crystal; system; functional; remark; C-Li distance in the product between the atoms that were meant to bond [Å]
LiF(100); ligand transfer F* + Al(CH3)3 → CH3* + AlF(CH3)2, which hands CH3 to a top Li atom (originally bonded to 5 F), 1.18 nm² cell; r2SCAN+rVV10; the ligand ends on another atom; 4.57